Calculations on SrB2C2 (space group I4/mcm) with WC (remark: doubtful: it includes the strain energy of another functional's geometry) yield a formation energy of -0.33 eV/atom.